When orthorhombic BeZnS2 [Pmn2_1] is calculated with HSE06, the calculated smallest direct gap is 3.913 eV.

When rhombohedral ordered AlP0.6Sb0.4 [R3m] is calculated with PBEsol (remark: doubtful: the gap is so narrow that the bands may be crossed or inverted), the calculated smallest direct gap is 0.462 eV.